Simulation summary

With r2SCAN+rVV10, we obtain for the cubic Cs$_3$SbSe$_3$(310) surface [P2$_1$3] (remark: perhaps lowered by a distortion) a surface energy of 0.29 J/m^2.

Calculations on the rhombohedral Ca$_7$GeTe$_8$F$_{48}$(10$\bar{1}$4) surface [R3m] with DFT (r2SCAN) yield a surface energy of 0.34 J/m^2.

Calculations on the tetragonal AlNdSrGeO$_6$(112) surface [P4$_2$/m] with DFT (r2SCAN) yield a surface energy of 1.77 J/m^2.

Calculations on the (201) surface of LuCuSe2 [C2/m] with DFT (r2SCAN) yield a surface energy of 0.36 J/m^2.

Calculations on the (110) surface of Sc5Te4Se4 [P1] with r2SCAN+rVV10 yield a surface energy of 0.52 J/m^2.

Calculations on the orthorhombic RuTeS(100) surface [Pbca] with r2SCAN+rVV10 yield a surface energy of 1.28 J/m^2.

With r2SCAN+rVV10, we obtain for the orthorhombic ordered Ba$_{0.5}$Sr$_{0.5}$I$_2$(100) surface [P2$_1$2$_1$2$_1$] a surface energy of 0.28 J/m^2.

With r2SCAN+rVV10, we obtain for the orthorhombic InPb$_2$Te$_2$Br(011) surface [Immm] a surface energy of 0.33 J/m^2.

Calculations on the monoclinic ZrGe$_8$Si$_3$Se$_{24}$(001) surface [C2] with r2SCAN+rVV10 yield a surface energy of 0.55 J/m^2.

With DFT (r2SCAN), we obtain for the (010) surface of ZrSb [Cmcm] a surface energy of 0.64 J/m^2.

Calculations on the (10-10) surface of Tl4ZrTe4 [R-3] with r2SCAN+rVV10 yield a surface energy of 0.25 J/m^2.

Calculations on the tetragonal TiP$_2$(101) surface [I4/mcm] with DFT (r2SCAN) yield a surface energy of 1.27 J/m^2.

With DFT (r2SCAN), we obtain for the orthorhombic Ba$_3$B$_2$N$_4$(102) surface [P2$_1$2$_1$2$_1$] a surface energy of 0.61 J/m^2.

Calculations on the rhombohedral Th$_2$Ba$_2$SbAs$_3$(02$\bar{2}$1) surface [R$\bar{3}$m] with r2SCAN+rVV10 yield a surface energy of 0.96 J/m^2.

With r2SCAN+rVV10, we obtain for the monoclinic In$_{14}$Zn$_9$Te$_6$Se$_{24}$(001) surface [C2] a surface energy of 0.69 J/m^2.

Calculations on the B2 GaRu(110) surface [Pm$\bar{3}$m] with DFT (r2SCAN) yield a surface energy of 1.89 J/m^2.

Calculations on the (20-1) surface of Mn2Fe7Si3 [P21/m] with DFT (r2SCAN) yield a surface energy of 1.96 J/m^2.

Calculations on the orthorhombic Ca$_3$AsN(121) surface with DFT (r2SCAN) yield a surface energy of 0.94 J/m^2.

Calculations on the monoclinic VTiLa$_2$O$_6$(111) surface [P2$_1$/c] with r2SCAN+U yield a surface energy of 1.29 J/m^2.

With DFT (r2SCAN), we obtain for the (001) surface of CsCa3O [P4mm] a surface energy of 0.06 J/m^2.

With DFT (r2SCAN), we obtain for the orthorhombic Sn$_2$MgS$_3$(100) surface [Pnma] a surface energy of 0.23 J/m^2.

Calculations on the (10-13) surface of HfTi2N3 [P-3m1] with DFT (r2SCAN) yield a surface energy of 1.88 J/m^2.

With DFT (r2SCAN), we obtain for the monoclinic BiAg$_2$BrF$_4$(021) surface [C2/m] a surface energy of 0.37 J/m^2.

With DFT (r2SCAN), we obtain for the cubic PtScAs(100) surface [F$\bar{4}$3m] a surface energy of 1.33 J/m^2.

Calculations on the tetragonal Ir$_3$RhSi$_2$(100) surface [P$\bar{4}$m2] with DFT (r2SCAN) yield a surface energy of 2.16 J/m^2.

Calculations on the (110) surface of Ca3O(CO4) [I4/mcm] with DFT (r2SCAN) yield a surface energy of 1.01 J/m^2.

Calculations on the (10-12) surface of CsCuPd3Se4 [P3m1] with r2SCAN+rVV10 (remark: may be polar) yield a surface energy of 0.40 J/m^2.

Calculations on the rhombohedral Ti$_2$ZnO$_4$(10$\bar{1}$1) surface [R3m] with DFT (r2SCAN) yield a surface energy of 1.17 J/m^2.

Calculations on the orthorhombic Al$_6$Au$_5$O$_{12}$(100) surface [Amm2] with DFT (r2SCAN) (remark: may be polar) yield a surface energy of 0.84 J/m^2.

With r2SCAN+rVV10, we obtain for the cubic NaNO$_3$(310) surface [P4$_3$32] a surface energy of 0.20 J/m^2.

Calculations on the hexagonal TaTi$_2$B$_6$(20$\bar{2}$1) surface [P6/mmm] with DFT (r2SCAN) yield a surface energy of 3.17 J/m^2.

Calculations on the tetragonal ordered Cd$_{0.75}$Zn$_{0.25}$Te(103) surface [I$\bar{4}$2m] with r2SCAN+rVV10 yield a surface energy of 0.52 J/m^2.